DFT results

- monoclinic divanadium trioxide [C2/c]: r2SCAN+U elastic constant C11 390 GPa, elastic constant C12 134 GPa, elastic constant C13 171 GPa, elastic constant C22 317 GPa, elastic constant C23 153 GPa, elastic constant C33 338 GPa
- orthorhombic BaGa₄O₇ [Pmn2₁]: r²SCAN elastic constant C44 30.3 GPa, elastic constant C55 33.6 GPa, elastic constant C66 18.7 GPa
- RhVO4 [Pnc2]: r²SCAN elastic constant C11 439 GPa, elastic constant C12 184 GPa, elastic constant C13 173 GPa, elastic constant C22 273 GPa, elastic constant C23 158 GPa, elastic constant C33 277 GPa
- EuIrSn2 [Cmcm]: r²SCAN elastic constant C11 160 GPa, elastic constant C12 46.2 GPa, elastic constant C13 91.2 GPa, elastic constant C22 103 GPa, elastic constant C23 38.6 GPa, elastic constant C33 126 GPa
- monoclinic AgAl₅Se₈ [C2]: r²SCAN elastic constant C46 0.1 GPa
- orthorhombic Ag₇Zn₃Ga₂ [Fmmm]: r²SCAN elastic constant C44 34.5 GPa, elastic constant C55 6.5 GPa, elastic constant C66 31.8 GPa
- monoclinic lanthanum fluoride molybdate [C2/m]: r²SCAN elastic constant C44 9.0 GPa, elastic constant C55 22.5 GPa, elastic constant C66 4.5 GPa, elastic constant C15 12.5 GPa, elastic constant C25 -2.6 GPa, elastic constant C35 1.4 GPa
- monoclinic Hf₃Te₄ [C2/m]: r2SCAN+rVV10 elastic constant C44 52.1 GPa, elastic constant C55 32.1 GPa, elastic constant C66 45.8 GPa, elastic constant C15 -13.4 GPa, elastic constant C25 14.0 GPa, elastic constant C35 14.7 GPa
- hexagonal VNiAs [P6̄2m]: r²SCAN elastic constant C11 255 GPa, elastic constant C12 101 GPa, elastic constant C13 113 GPa, elastic constant C33 240 GPa, elastic constant C44 84.4 GPa
- Hf3Pd2Al4 [C2/m]: r²SCAN elastic constant C44 75.9 GPa, elastic constant C55 59.6 GPa, elastic constant C66 76.4 GPa, elastic constant C15 -10.3 GPa, elastic constant C25 -0.9 GPa, elastic constant C35 -11.6 GPa
- monoclinic KC₃O₄N₃ [C2/m]: r²SCAN elastic constant C44 3.7 GPa, elastic constant C55 11.2 GPa, elastic constant C66 8.6 GPa, elastic constant C15 -14.8 GPa, elastic constant C25 -3.9 GPa, elastic constant C35 -5.5 GPa
- tetragonal Ni₆IrCu [P4/mmm]: r²SCAN elastic constant C11 307 GPa, elastic constant C12 173 GPa, elastic constant C13 183 GPa, elastic constant C33 297 GPa, elastic constant C44 146 GPa, elastic constant C66 137 GPa
- ZrNbSnC [P-3m1]: r²SCAN elastic constant C11 231 GPa, elastic constant C12 70.9 GPa, elastic constant C13 115 GPa, elastic constant C33 262 GPa, elastic constant C44 107 GPa, elastic constant C14 -1.1 GPa
- monoclinic elemental bismuth [C2/m]: r2SCAN+rVV10 elastic constant C46 0.7 GPa
- monoclinic rubidium cobalticyanide [P2₁/c]: r²SCAN elastic constant C46 -0.4 GPa
- monoclinic KCu₃Se₂ [C2/m]: r²SCAN elastic constant C46 8.3 GPa